Computed values

At the r2SCAN+rVV10 level, substitutional S on the N site (S_{N}) (site 2 of 2) in β-tin(IV) nitride (1 in 16) (remark: doubtful: it includes the strain energy of another functional's geometry) shows a substitution energy of 0.2 eV.
According to SevenNet-l3i5 (machine-learned potential), In substituting for Si in 2H-SiC [P63mc] (1 in 18) has a substitution energy of 3.2 eV.
According to revPBE, Sn substituting for Bi in rhombohedral BiFeO3 [R3c] (1 in 6) (remark: doubtful: it includes the strain energy of another functional's geometry) has a substitution energy of 0.2 eV.
At the DFT-PBE level, Ga substituting for Si (site 1 of 2) in HfZrSi2O8 [I-4] (1 in 4) shows a substitution energy of 4.6 eV.
At the DFT (LDA) level, Al substituting for Ge (next to 1 Ge and 3 Si) in SnGe2Si5 [P3m1] (1 in 8) (remark: doubtful: it includes the strain energy of another functional's geometry) shows a substitution energy of 0.2 eV.
At the MACE-MPA-0 (machine-learned potential) level, substitutional Sb on the Ge site (Sb_{Ge}) (site 5 of 5) in ordered Ge₀.₆₂₅Si₀.₃₇₅ [P3m1] (1 in 20) shows a substitution energy of 0.5 eV.
According to DFT-r2SCAN, Ba substituting for Y in tetragonal YOCl [P4/nmm] (1 in 8) (remark: doubtful) has a substitution energy of 4.5 eV.
At the PET-MAD-S 1.6 (machine-learned potential) level, substitutional In on the Sn site (In_{Sn}) (site 1 of 2) in ordered Sn₀.₅Ge₀.₂₅Si₀.₂₅O₂ [Imm2] (1 in 8) shows a substitution energy of 1.8 eV.
At the PET-OMAD-S (machine-learned potential) level, substitutional Si on the Al site (Si_{Al}) (site 2 of 4) in ordered In₀.₂Al₀.₈As₀.₈Sb₀.₂ [Imm2] (1 in 12) shows a substitution energy of 0.9 eV.
At the MACE-MPA-0 (machine-learned potential) level, substitutional Zr on the La site (Zr_{La}) in scheelite lanthanum niobate (1 in 4) shows a substitution energy of 1.7 eV.
According to r2SCAN+D3(BJ)-ATM, substitutional Zn on the Cd site (Zn_{Cd}) in Li₂CdGeSe₄ [I4̄2m] (1 in 5) has a substitution energy of 0.0 eV.
According to MACE-MPA-0+D3(BJ) (machine-learned potential), substitutional P on the Se site (P_{Se}) (site 2 of 4) in WSSe [P3m1] (1 in 12) has a substitution energy of 1.0 eV.